Formula; Symmetry; System; Theory; Result
Bi3Se4; R-3m; Ti substituting for Bi (site 1 of 2), 1 in 12; r²SCAN+D3(BJ); "mean density of states in a window of roughly ±0.4 eV centred on EF 0.464 states/eV per atom; spin polarization around the Fermi energy 20.57 %; net μ_spin per cell 1.881 μB; max. atomic spin moment ms 1.336 μB"
Pd6Sn2P; P31m; neutral C interstitial, 27-atom cell; optB88-vdW; mean density of states in a window of roughly ±0.4 eV centred on EF 0.356 states/eV per atom